a pair of neutral Br and I atoms in vacuum (lowest electronic state found, classical scattering by the repulsive part of the potential, Br striking I at rest, by laboratory energy) was studied in scalar-relativistic r²SCAN (remark: not checked against measurements), where its Sn(E = 163 eV) equals 413 eV Å², its Sn(E = 489 eV) equals 767 eV Å², its Sn(E = 1630 eV) equals 1400 eV Å² and its Sn(E = 4889 eV) equals 2190 eV Å².